Calculated properties

| Formula | Symmetry | Functional | Theoretical band gap [eV] |
|---|---|---|---|
| C4H6CuN3 | I-42d, tetragonal | r2SCAN+rVV10 | 2.36 |
| Be3 Rb2 Se4 | Ibam, orthorhombic | HSE06 hybrid DFT | 3.87 |